## bare (110)-oriented molybdenum surface, Cr atom (bonded to 6 C) of intact adsorbed Cr(CO)6, surface concentration Γ = 0.89 nm⁻²
PBEsol ΔSCF on r²SCAN+rVV10 geometries results
remark: not checked against measurements; less sure for a transition metal in a compound
XPS chemical shift of Cr 2p3/2 vs. Cr bonded to 6 C in Cr(CO)₆(g) (adsorbate-free surface work function added): -2.59 eV